First-principles data

GLLB-SC run on zinc sulfide (P3m1), +2% isotropic strain within the (10-10) plane finished: calculated energy gap = 3.36 eV; vs experimental value: unstrained ZnS (zincblende, F-43m): band gap 3.8 eV (direct)
r2SCAN+rVV10 run on C12H12N2Te2 (P-1), under an applied pressure of 4 GPa finished: CBM effective mass = 0.75 m_0
PBEsol run on Bi4Au3La3 (I-43d) finished: E_form = -0.86 eV atom⁻¹
LDA run on C5H7N11O6 (P-1), under an applied pressure of 4 GPa finished: calculated E_g^dir = 1.430 eV
PBEsol run on cubic VSrO3, +0.5% strain applied along the [110] axis (remark: doubtful) finished: magnetization M = 0.06 μB/atom
r2SCAN run on HgSe (P3221), +0.8% uniaxial strain along [1-100] (remark: doubtful: two programs disagree under PBEsol) finished: CBM effective mass = 0.61 m_0; vs experimental value: unstrained HgSe (F-43m): electron mass 0.03 m_e (density-of-states)
HSE06 run on AlNb5C2 (P-6m2), lattice parameters set to Zr5AlC2 values finished: D(E) averaged from about 0.2 eV below to about 0.2 eV above E_F = 0.557 states/eV per atom
PBEsol+DMFT run on TiWSr2O6 (C2/m) finished: largest long-lived d-shell local moment in the paramagnetic state = 0.096 μ_B, largest instantaneous d-shell magnetic moment = 1.306 μ_B, quasiparticle mass renormalisation = 1.067
r2SCAN+rVV10 run on As4Se2S3 (C2/c) (remark: doubtful) finished: imaginary part of the refractive index at 589 nm = 0.919
PBEsol run on SrCuO6I (P-31c), -1% biaxial strain in the (0001) plane finished: ΔE vs. the undeformed cell = 2.014 meV per atom, direction-averaged in-plane stress σ_ip (positive for tension) = -2.282 GPa
mTASK run on copper(II) fluoride (P4_2/mnm) (remark: not the ground state) finished: calculated energy gap = 0.90 eV
LAK run on Al4ZrGeS10 (Amm2) (remark: doubtful) finished: CBM effective mass = 0.93 m_0
PBEsol run on Y3LaSi4 (Cm), Cm-ordered, unlike-pair fraction 44% finished: D(E) averaged from about 0.4 eV below to about 0.4 eV above E_F = 0.606 states/eV per atom, relative energy taking the Amm2 atomic ordering with 39% unlike-species pairs as zero = -7.317 meV per atom
r2SCAN run on MgPb5Se3S3 (P4/mmm) finished: E_form = -0.78 eV atom⁻¹
r2SCAN run on AuCsSe2 (P4/mbm), under an applied pressure of 0.5 GPa finished: volume = 32.2 Å^3/atom
r2SCAN run on Pb3ZnLa5 (P6_3/mcm), +0.8% isotropic strain within the (0001) plane finished: D(E) averaged from about 0.4 eV below to about 0.4 eV above E_F = 1.020 states/eV per atom, ΔE vs. the undeformed cell = 1.411 meV per atom, direction-averaged in-plane stress σ_ip (positive for tension) = 0.847 GPa